First-principles data

In2Al3PAs4 (space group Cm, no. 8) by HSE06 -> enthalpy of formation -0.52 eV/atom
Ti3In (space group Pm-3n, no. 223) by r²SCAN -> cell length a 5.234 angstrom
SrSeO3 (space group Pnma, no. 62), (100) face, 12.5 Å thick film by LDA -> EA 2.14 eV
SrS2 (space group C2/c), (010) surface, 6.7 Å film by optB88-vdW (remark: doubtful: it includes the strain energy of another functional's geometry) -> E_surf 0.95 J/m2
Ti3MoC3N (space group R3m) by HSE06 -> calculated energy band gap 0.00 eV
Sc2Te3 (space group Immm, no. 71) by PBEsol -> cell length a 4.029 angstrom, cell length b 5.770 angstrom, unit cell dimension c 12.41 angstrom
MnPt5 (space group C2/m) by PET-OMat-S (machine-learned potential) (remark: not the ground state) -> isotropic shear modulus μ (Hill approximation) 56.47 GPa, polycrystalline Young's modulus (Hill) 152.7 GPa, Hill-averaged Poisson ratio 0.352, aggregate compressional wave velocity V_P 3.643 km s⁻¹, polycrystalline shear wave velocity 1.740 km s⁻¹, elastic-constant Debye temperature T_D 234.7 K
LaZn5Ga7 (space group C2, no. 5) by HSE06 (remark: doubtful) -> density of states within about 0.4 eV of the Fermi energy 0.306 states/eV per atom